First-principles data

| Compound | System | Theory | Remark | Result |
|---|---|---|---|---|
| amorphous InGaZnO4 quenched at 270 K/ps | O atom (bonded to 1 In and 3 Ga at 1.93 to 2.44 Å), melt-quench model no. 4, without defects | r²SCAN | such values missed their lab check; a learned potential made the glass | quadrupole coupling C_Q of ¹⁷O -3.42 MHz; field-gradient asymmetry η 0.66 |
| Ga2O3 with an amorphous structure | O atom (bonded to 3 Ga; 3.40 Å from the defect) at an O vacancy holding one H (charge +1; as H on metal; the missing O was bonded to 3 Ga; nearest metals Ga at 1.9 Å, Ga at 2.2 Å, Ga at 2.3 Å, Ga at 3.3 Å and Ga at 3.7 Å) | HSE06 on r2SCAN geometries | such values missed their lab check; a learned potential made the glass | quadrupole coupling C_Q of ¹⁷O 4.97 MHz |
| amorphous mixed oxide of indium, gallium and zinc in the atomic proportions 4:2:3 | O atom (bonded to 2 In and 1 Zn; 3.17 Å from the defect) at interstitial H (charge +1; as a hydroxyl; nearest metals Zn at 2.4 Å, In at 2.4 Å, In at 2.7 Å, In at 2.8 Å and In at 3.0 Å) | r²SCAN | such values missed their lab check; a learned potential made the glass | quadrupole coupling C_Q of ¹⁷O -5.40 MHz; field-gradient asymmetry η 0.80 |
| amorphous In-Ga-Zn oxide (In:Ga:Zn = 1:1:2) | O atom (bonded to 2 In and 1 Ga; 2.64 Å from the defect) at an O vacancy holding two H (charge 0; as two H on metals; the missing O was bonded to 1 In and 3 Zn; nearest metals Zn at 1.8 Å, In at 2.1 Å, Zn at 2.1 Å, Zn at 2.6 Å and Zn at 3.5 Å) | LAK on r2SCAN geometries | such values missed their lab check; a learned potential made the glass; the sign means little, as η is near 1 | quadrupole coupling C_Q of ¹⁷O 5.08 MHz |
| amorphous In-Zn oxide (In:Zn = 1:3) | O atom (bonded to 2 In and 2 Zn; to 3 In and 1 Zn without the defect; 2.76 Å from the defect) at an O vacancy (charge 0; the missing O was bonded to 2 In and 2 Zn; nearest metals In at 1.4 Å, Zn at 2.1 Å, In at 2.7 Å, Zn at 3.2 Å and Zn at 3.3 Å) | LAK on r2SCAN geometries | such values missed their lab check; a learned potential made the glass; includes a lasting rearrangement of the glass | quadrupole coupling C_Q of ¹⁷O 2.10 MHz |
| amorphous mixed oxide of indium, gallium and zinc in the atomic proportions 5:1:3 | O atom (bonded to 2 In, 1 Ga and 1 Zn; 3.81 Å from the defect) at interstitial H (charge -1; as a hydroxyl; nearest metals Zn at 2.4 Å, In at 2.5 Å, In at 2.6 Å, In at 2.9 Å and In at 3.1 Å) | HSE06 on r2SCAN geometries | such values missed their lab check; a learned potential made the glass; it may ionize in a larger cell; metals trap two of the electrons, and in HSE06 such forms are almost never as stable as charge +1; includes a lasting rearrangement of the glass | quadrupole coupling C_Q of ¹⁷O 0.71 MHz |
| amorphous ternary oxide containing indium and gallium in a mole ratio of 1 to 1 | O atom (bonded to 1 In and 2 Ga at 1.90 to 2.24 Å), melt-quench model no. 1, without defects | r2SCAN with semicore states | such values missed their lab check; a learned potential made the glass | quadrupole coupling C_Q of ¹⁷O 5.87 MHz |
| amorphous mixed oxide of indium, gallium and zinc in the atomic proportions 2:1:1 | O atom (bonded to 1 In, 1 Ga and 2 Zn at 1.88 to 2.15 Å), melt-quench model no. 7, without defects | r2SCAN with semicore states | such values missed their lab check; a learned potential made the glass | quadrupole coupling C_Q of ¹⁷O -2.64 MHz |
| amorphous ternary oxide containing indium and gallium in a mole ratio of 1 to 2 | O atom (bonded to 3 Ga; to 4 Ga without the defect; 2.96 Å from the defect) at interstitial H (charge +1; as a hydroxyl; nearest metals Ga at 2.5 Å, Ga at 2.6 Å, In at 2.7 Å, Ga at 2.7 Å and In at 2.9 Å) | LAK on r2SCAN geometries | such values missed their lab check; a learned potential made the glass; includes a lasting rearrangement of the glass | quadrupole coupling C_Q of ¹⁷O 3.99 MHz |
| amorphous Ga-Zn oxide (Ga:Zn = 1:2) | O atom (bonded to 1 Ga and 2 Zn at 1.86 to 1.93 Å), defect-free, quenched sample 2 | r2SCAN with semicore states | such values missed their lab check; a learned potential made the glass | quadrupole coupling C_Q of ¹⁷O 3.77 MHz |
| amorphous mixed oxide of indium, gallium and zinc in the atomic proportions 1:2:1 | O atom (bonded to 1 In, 1 Ga and 1 Zn; 3.50 Å from the defect) at an O vacancy (charge +2; the missing O was bonded to 3 In; nearest metals In at 2.3 Å, In at 2.5 Å, In at 2.7 Å, Ga at 3.3 Å and Ga at 3.9 Å) | HSE06 on r2SCAN geometries | such values missed their lab check; a learned potential made the glass | quadrupole coupling C_Q of ¹⁷O 4.78 MHz |
| amorphous In-Ga-Zn oxide (In:Ga:Zn = 4:1:1) | O atom (bonded to 2 In and 2 Zn; to 2 In and 1 Zn without the defect; 3.14 Å from the defect) at interstitial H (charge -1; as a hydroxyl; nearest metals In at 2.6 Å, In at 2.6 Å, Zn at 2.7 Å, In at 2.8 Å and In at 2.8 Å) | LAK on r2SCAN geometries | such values missed their lab check; a learned potential made the glass; metals trap two of the electrons, and in HSE06 such forms are almost never as stable as charge +1 | quadrupole coupling C_Q of ¹⁷O 2.95 MHz |